Calculated properties

Task: estimate the r²SCAN result for Hf5Sc5Ge6 (space group Amm2).
Answer: nearest-neighbour Hf–Ge distance 2.70 Å, nearest-neighbour Sc–Ge distance 2.70 Å and nearest-neighbour spacing d(Sc–Sc) 2.81 Å

Task: estimate the r²SCAN result for Sn3InRh2Ca2 (space group Cm).
Answer: nearest-neighbour Rh–Sn distance 2.70 Å, nearest-neighbour Rh–In distance 2.76 Å and nearest-neighbour Ca–Rh distance 2.98 Å

Task: estimate the r2SCAN+rVV10 result for C15H15NO3S (space group P-1).
Answer: nearest-neighbour H–N distance 1.02 Å, nearest-neighbour C–H distance 1.08 Å, nearest-neighbour C–O distance 1.22 Å, nearest-neighbour spacing d(C–C) 1.38 Å and nearest-neighbour O–S distance 1.43 Å

Task: estimate the r2SCAN+rVV10 result for Ca2RbBr5 (space group Immm).
Answer: nearest-neighbour Ca–Br distance 2.85 Å and nearest-neighbour Rb–Br distance 3.68 Å